First-principles data

Formula, Case, Functional, Remark, Result
"F-transfer step from adsorbed PF₃ to the Mo(110) surface, PF₃* → PF₂* + F*", -, r2SCAN+rVV10//rev-vdW-DF2, not checked against measurements, reaction energy for separately adsorbed reactants and products -1.12 eV
W(110) with 3.5 Cl per nm² on its terrace, "etch step *WOCl2 + *Cl → WOCl3(g) (the W is an adatom, and takes Cl from the terrace), 1.13 nm² cell", r2SCAN+rVV10, not checked against measurements; the open-shell product is less sure, reaction energy to the separated products 5.84 eV
SbCl₂ + F⁺ + 2e⁻ channel in the electron ionization of gas-phase SbFCl₂, -, r2SCAN-D4//ωB97X-D3(BJ), not checked against measurements, thermochemical reaction threshold ΔE(0 K) 22.16 eV
sub-stoichiometric tetragonal Hf₀.₇₅Zr₀.₂₅O₂ (P42/nmc) with 1.56% uncompensated vacancies on O sites, "zero stress, one Hf₂₄Zr₈O₆₃ special quasirandom structure (SQS)", DFT-r2SCAN, the same calculation in r2SCAN+rVV10 missed its lab check; functionals disagree widely, "mean static k value at fixed strain 96.6; lowest principal static dielectric constant at constant strain 17.3; second-largest principal static permittivity at constant strain 134.5; ε_max^S (static, largest principal value) 137.9"